{"formula": "Sc2GeSiO7", "sg": "C2/m", "case": "randomly mixed alloy", "xc": "HSE06", "computed band gap with spin-orbit coupling [eV]": 6.43, "computed least direct gap [eV]": 6.62, "computed gap bowing [eV]": 0.12}
{"formula": "Bi2O1.875S1.125", "sg": "P21/c", "case": "randomly mixed alloy", "xc": "HSE06", "remark": "The cell didn't keep the structure that is given, since its atoms moved up to 2.2 Å from their sites, so its values are those of a distorted form", "computed band gap with spin-orbit coupling [eV]": 2.06}
{"formula": "Lu0.5Bi0.5VO4", "sg": "I41/a", "case": "randomly mixed alloy", "xc": "HSE06", "computed band gap with spin-orbit coupling [eV]": 3.40}
{"formula": "U2Fe3IrP4", "sg": "P-4m2", "xc": "r2SCAN", "computed band gap with spin-orbit coupling [eV]": 0.00}